Calculated properties

Formula, Symmetry, System, Functional, Remark, Result
MoReS4, Pm, -0.5% strain applied along the [100] axis, PW91, -, electronic density of states near the Fermi level (within about 0.2 eV) 0.520 states/eV per atom
Ag2CuAl, Pmm2, -, PBE, -, electronic density of states near the Fermi level (within about 0.2 eV) 0.325 states/eV per atom
InBSb2, P-4m2, (001) in-plane biaxial strain of +2%, r2SCAN, doubtful, electronic density of states near the Fermi level (within about 0.2 eV) 0.068 states/eV per atom
SnReSe4, P2/m, at 1 gigapascals, PBEsol, -, electronic density of states near the Fermi level (within about 0.2 eV) 0.635 states/eV per atom; maximum atom-resolved spin moment 0.000 Bohr magnetons
NbS2, P-3m1, -, LDA, -, electronic density of states near the Fermi level (within about 0.2 eV) 0.517 states/eV per atom; average electron speed at the Fermi level 5.090 10⁵ m/s
Co6ZnGeC2, P4/mmm, +0.8% biaxial strain in the (001) plane, r2SCAN, doubtful, electronic density of states near the Fermi level (within about 0.2 eV) 0.604 states/eV per atom
FeCo2NiB4, Pm, -, r2SCAN, doubtful, electronic density of states near the Fermi level (within about 0.2 eV) 0.200 states/eV per atom
Fe2Co2Pd, R3m, -, PBEsol, doubtful: two programs disagree under PBEsol, electronic density of states near the Fermi level (within about 0.2 eV) 1.041 states/eV per atom; spin polarization ratio near the Fermi energy -66.12 %
B2 CoAl, -, -, PBEsol, -, electronic density of states near the Fermi level (within about 0.2 eV) 0.500 states/eV per atom; average electron speed at the Fermi level 3.052 10⁵ m/s
BiFeO3, R3c, without spin polarization, PBEsol, -, electronic density of states near the Fermi level (within about 0.2 eV) 1.064 states/eV per atom
Hf4ZrC2N3, Imm2, (001) in-plane biaxial strain of -3%, RPBE, -, electronic density of states near the Fermi level (within about 0.2 eV) 0.226 states/eV per atom
CuSnO2, P4mm, -, PW91, -, electronic density of states near the Fermi level (within about 0.2 eV) 0.419 states/eV per atom; average electron speed at the Fermi level 3.476 10⁵ m/s
AlZrCN, P4/mmm, (001) in-plane biaxial strain of +1.5%, PBE, -, "electronic density of states near the Fermi level (within about 0.2 eV) 0.250 states/eV per atom; E_strain 7.215 meV per atom; average in-plane normal stress (+ tensile, − compressive) 6.656 GPa"
Cs2PbSiO4, P-3m1, -, r2SCAN, -, electronic density of states near the Fermi level (within about 0.2 eV) 0.499 states/eV per atom
Si2CGe, Pmn21, -0.75% biaxial strain in the (001) plane, PBE, -, electronic density of states near the Fermi level (within about 0.2 eV) 0.136 states/eV per atom
K2TaBiO6, Pm, lattice fixed to that of K2TaNbO6, LDA, doubtful, electronic density of states near the Fermi level (within about 0.2 eV) 0.083 states/eV per atom